{"formula": "GdS", "sg": "Fm-3m", "xc": "r²SCAN", "elongation of the equilibrium shape": 1, "flatness of the equilibrium shape": 1, "share of the equilibrium shape on its main form of face [%]": 100, "mean surface energy of the equilibrium shape [J/m²]": 0.71, "formation energy of a 5 nm particle [eV per atom]": -2.126, "sphericity of the equilibrium shape": 0.81}
{"formula": "Mg2Ir5GeB2", "sg": "P4/mbm, no. 127", "xc": "r²SCAN", "elongation of the equilibrium shape": 1.17, "flatness of the equilibrium shape": 1, "share of the equilibrium shape on its main form of face [%]": 45, "mean surface energy of the equilibrium shape [J/m²]": 1.93, "formation energy of a 5 nm particle [eV per atom]": -0.344, "sphericity of the equilibrium shape": 0.93}